Computed values

## bare Cu(111) versus bare amorphous HfO2, initial uptake of tetrakis(tert-butoxo)hafnium with no inhibitor, precursor at 10 Pa
transition-state theory on r2SCAN+rVV10 (no better than guessing on published processes) results
remark: this method missed its lab check on sticking probabilities; first steps on ideal surfaces, not a film's selectivity; one patch of a glass that a learned potential made; the limits are for a further step that takes 1 s or no time; this approach missed its lab check on selectivity; uptake on bare HfO2 may be too high
lower limit of log10 of the uptake rate on Cu(111) divided by that on uncovered HfO2 at 350 °C: -3.9
upper limit of log10[r(Cu(111))/r(bare HfO2)] at 350 °C: -0.2